{"formula": "aqueous conversion of [Hg(C2H3N3)2(H2O)3]²⁺ (distorted square pyramidal, singlet, ligand bound by 2 ring N, protonated at ring N ×2) to [Hg(C2H3N3)2(H2O)2]²⁺ (seesaw, singlet, ligand bound by 2 ring N, protonated at ring N ×2)", "case": "balanced by liquid water; ligand, in any protonation state: 1,2,4-triazole", "xc": "ωB97M-V/SMD//B3LYP-D4 with no outer waters", "remark": "not checked against measurements; a structure keeps a stray imaginary mode", "standard Gibbs energy change at 25 °C [kJ/mol]": -12.5}
{"formula": "the aqueous conversion of [Fe(C2O4)(OH)(H2O)3]⁻ (octahedral, quintet, ligand bound by 2 carboxyl O) to [Fe(C2O4)(OH)(H2O)]⁻ (tetrahedral, quintet, ligand bound by 2 carboxyl O)", "case": "balanced by liquid water; ligand, in any protonation state: oxalate", "xc": "LC-ωPBE-D3(BJ)/SMD//B3LYP-D4 with no outer waters", "remark": "not checked against measurements", "standard Gibbs energy change at 25 °C [kJ/mol]": -1.8}
{"formula": "aqueous conversion of [Co(C6H18N4)(H2O)2]²⁺ (octahedral, quartet, ligand bound by 4 amine N) to [Co(C6H18N4)(H2O)]²⁺ (square pyramidal, doublet, ligand bound by 4 amine N)", "case": "balanced by liquid water; ligand, in any protonation state: triethylenetetramine", "xc": "PBE0-D3(BJ)/SMD//B3LYP-D4 with no outer waters", "remark": "not checked against measurements", "standard Gibbs energy change at 25 °C [kJ/mol]": 22.2}
{"formula": "aqueous conversion of [Fe(C7H4O3)(H2O)4]⁺ (octahedral, sextet, ligand bound by 1 carboxyl O and 1 phenolic O) to [Fe(C7H5O3)(OH)(H2O)3]⁺ (octahedral, sextet, ligand bound by 2 carboxyl O, protonated at phenolic O)", "case": "balanced by liquid water; ligand, in any protonation state: salicylate", "xc": "r²SCAN-D4/SMD//B3LYP-D4 with no outer waters", "remark": "not checked against measurements", "standard Gibbs energy change at 25 °C [kJ/mol]": 22.9}
{"formula": "aqueous conversion of [Pt(C2H7NO)2]²⁺ (square planar, singlet, ligand bound by 2 alcohol OH and 2 amine N, protonated at coordinated alcohol O ×2) to [Pt(C2H7NO)2(H2O)]²⁺ (square planar, singlet, ligand bound by 1 alcohol OH and 2 amine N, protonated at alcohol O and coordinated alcohol O)", "case": "balanced by liquid water; ligand, in any protonation state: ethanolamine", "xc": "ωB97M-V/SMD//B3LYP-D4 with no outer waters", "remark": "not checked against measurements", "standard Gibbs energy change at 25 °C [kJ/mol]": 8.6}
{"formula": "aqueous conversion of [TeO2(C2H4NO2)(OH)3]²⁻ (octahedral, singlet, ligand bound by 1 amine N) to [TeO3(C2H4NO2)(OH)]²⁻ (trigonal bipyramidal, singlet, ligand bound by 1 amine N)", "case": "balanced by liquid water; ligand, in any protonation state: glycinate", "xc": "ωB97M-V/SMD//B3LYP-D4 with no outer waters", "remark": "not checked against measurements", "standard Gibbs energy change at 25 °C [kJ/mol]": 1.2}
{"formula": "the aqueous conversion of [Cu(C2H4NO2)(H2O)] (T-shaped, singlet, ligand bound by 1 O on N and 1 carbonyl O, protonated at amide N) to [Cu(C2H4NO2)(H2O)2] (T-shaped, singlet, ligand bound by 1 amide N, protonated at O on N)", "case": "balanced by liquid water; ligand, in any protonation state: acetohydroxamate", "xc": "ωB97M-V/SMD//B3LYP-D4 with 12 explicit outer waters and a learned potential's vibrations", "remark": "not checked against measurements; unsure by about 10 kJ/mol", "standard Gibbs energy change at 25 °C [kJ/mol]": 8.0}
{"formula": "the aqueous conversion of [Ce(C2H3O3)(H2O)7]²⁺ (dodecahedral, doublet, ligand bound by 1 carboxyl O, protonated at alcohol O) to [Ce(C2H3O3)(H2O)6]²⁺ (dodecahedral, doublet, ligand bound by 1 alcohol OH and 1 carboxyl O, protonated at coordinated alcohol O)", "case": "balanced by liquid water; ligand, in any protonation state: glycolate", "xc": "LC-ωPBE-D3(BJ)/SMD//B3LYP-D4 with no outer waters", "remark": "not checked against measurements", "standard Gibbs energy change at 25 °C [kJ/mol]": -10.7}
{"formula": "the aqueous conversion of [Zr(H3SiO4)2(H2O)6]²⁺ (dodecahedral, singlet, ligand bound by 2 O, protonated at O ×6) to [Zr(H3SiO4)2(H2O)5]²⁺ (capped octahedral, singlet, ligand bound by 2 O, protonated at O ×6)", "case": "balanced by liquid water; ligand, in any protonation state: silicate", "xc": "r²SCAN-D4/SMD//B3LYP-D4 with no outer waters", "remark": "not checked against measurements", "standard Gibbs energy change at 25 °C [kJ/mol]": -13.1}
{"formula": "aqueous conversion of [CeO(C2H5NO2)(H2O)5]²⁺ (pentagonal bipyramidal, singlet, ligand bound by 1 carboxyl O, protonated at amine N) to [CeO(C2H5NO2)(H2O)4]²⁺ (pentagonal bipyramidal, singlet, ligand bound by 2 carboxyl O, protonated at amine N)", "case": "balanced by liquid water; ligand, in any protonation state: glycinate", "xc": "LC-ωPBE-D3(BJ)/SMD//B3LYP-D4 with no outer waters", "remark": "not checked against measurements", "standard Gibbs energy change at 25 °C [kJ/mol]": -9.2}
{"formula": "aqueous conversion of [Ca(C6H6O7)(H2O)5] (dodecahedral, singlet, ligand bound by 1 alcohol OH and 2 carboxyl O, protonated at carboxyl O and coordinated alcohol O) to [Ca(C6H6O7)(H2O)6] (capped octahedral, singlet, ligand bound by 1 carboxyl O, protonated at alcohol O and carboxyl O)", "case": "balanced by liquid water; ligand, in any protonation state: citrate", "xc": "r²SCAN-D4/SMD//B3LYP-D4 with no outer waters", "remark": "not checked against measurements", "standard Gibbs energy change at 25 °C [kJ/mol]": 12.2}
{"formula": "the aqueous conversion of [Hf(C3H6NO3)(OH)3(H2O)] (distorted octahedral, singlet, ligand bound by 1 alcohol O and 1 carboxyl O, protonated at amine N) to [Hf(C3H5NO3)(OH)2(H2O)2] (capped octahedral, singlet, ligand bound by 1 alcohol O, 1 amine N and 1 carboxyl O)", "case": "balanced by liquid water; ligand, in any protonation state: L-serinate", "xc": "PBE0-D3(BJ)/SMD//B3LYP-D4 with no outer waters", "remark": "not checked against measurements", "standard Gibbs energy change at 25 °C [kJ/mol]": -1.2}
{"formula": "aqueous conversion of [Ca(C4H4O6)(OH)(H2O)4]⁻ (distorted octahedral, singlet, ligand bound by 1 carboxyl O, protonated at alcohol O ×2) to [Ca(C4H3O6)(H2O)5]⁻ (pentagonal bipyramidal, singlet, ligand bound by 1 alcohol O and 1 carboxyl O, protonated at alcohol O)", "case": "balanced by liquid water; ligand, in any protonation state: L-tartrate", "xc": "ωB97M-V/SMD//B3LYP-D4 with no outer waters", "remark": "not checked against measurements", "standard Gibbs energy change at 25 °C [kJ/mol]": 8.0}
{"formula": "the aqueous conversion of [Fe(C10H12N2O8)]²⁻ (octahedral, quintet, ligand bound by 2 amine N and 4 carboxyl O) to [Fe(C10H12N2O8)(H2O)]²⁻ (pentagonal bipyramidal, quintet, ligand bound by 2 amine N and 4 carboxyl O)", "case": "balanced by liquid water; ligand, in any protonation state: ethylenediaminetetraacetate", "xc": "ωB97M-V/SMD//B3LYP-D4 with 12 explicit outer waters and a learned potential's vibrations", "remark": "not checked against measurements; unsure by about 10 kJ/mol", "standard Gibbs energy change at 25 °C [kJ/mol]": 5.0}
{"formula": "the aqueous conversion of [CrO2(C2O4)(H2O)] (distorted trigonal bipyramidal, singlet, ligand bound by 2 carboxyl O) to [CrO2(C2HO4)(OH)] (tetrahedral, singlet, ligand bound by 1 carboxyl O, protonated at carboxyl O)", "case": "balanced by liquid water; ligand, in any protonation state: oxalate", "xc": "r²SCAN-D4/SMD//B3LYP-D4 with no outer waters", "remark": "not checked against measurements", "standard Gibbs energy change at 25 °C [kJ/mol]": 4.2}
{"formula": "aqueous conversion of [Ti(C2H5NO2)(OH)(H2O)4]²⁺ (octahedral, doublet, ligand bound by 1 carboxyl O, protonated at amine N) to [Ti(C2H4NO2)(H2O)4]²⁺ (octahedral, doublet, ligand bound by 1 amine N and 1 carboxyl O)", "case": "balanced by liquid water; ligand, in any protonation state: glycinate", "xc": "ωB97M-V/SMD//B3LYP-D4 with no outer waters", "remark": "not checked against measurements", "standard Gibbs energy change at 25 °C [kJ/mol]": 17.5}